1. bare TiN(100) versus amorphous SiO2 with 4.1 OH per nm², initial uptake of tricarbonyl(trimethylenemethane)ruthenium after the inhibitor CF3COOH (100 Pa; a full layer wherever it stays), precursor at 10 Pa: transition-state theory on rev-vdW-DF2//r2SCAN+rVV10 (no better than guessing on published processes) (remark: this method missed its lab check on sticking probabilities; first steps on ideal surfaces, not a film's selectivity; one patch of a glass that a learned potential made; the reference surface relaxed to a lower form; the slab has a lower form; this approach missed its lab check on selectivity; uptake on TiN(100) may be too low) log10 of the uptake rate on TiN(100) over that on SiO2 (150 °C) -68.8